First-principles data

amorphous InGaZnO4 (cooled at 3 K/ps), Ga atom (bonded to 4 O; 3.63 Å from the defect) at interstitial H (charge -1; as H on metal; nearest metals Zn at 1.6 Å, In at 1.8 Å, In at 3.4 Å, In at 3.4 Å and Zn at 3.4 Å) by LAK on r2SCAN geometries (remark: such values missed their lab check; a learned potential made the glass; usually not the lowest form at this charge; includes a lasting rearrangement of the glass) => C_Q(⁷¹Ga) 22.6 MHz